First-principles data

## N on C's site with added H near the interface of nitrided SiO2 on the polar faces of 4H-SiC, 1.4 Å into the 4H-SiC from interface 1, the Si face, (0001), of 4H-SiC against nitrided SiO2
r2SCAN meta-GGA results
remark: one site in one model; not checked against measurements
binding energy of H (positive for bound) referenced to the H interstitial 4.9 Å deep in 4H-SiC, EF at the conduction-band minimum of 4H-SiC: 0.84 eV